DFT results

In3Al2As2Sb3 (space group Cm), +1% biaxial strain in the (001) plane; HSE06 hybrid DFT; mean atomic volume: 30.2 Å^3/atom
HgSnBi2 (space group Fm-3m); r2SCAN meta-GGA; mean atomic volume: 28.8 Å^3/atom
MoTaZr2Ge2 (space group Pmc2_1, No. 26); PET-OMat-S (machine-learned potential); mean atomic volume: 18.1 Å^3/atom
CClAs (space group I4mm, No. 107), 1.5 GPa; PBEsol+D3(BJ); mean atomic volume: 25.3 Å^3/atom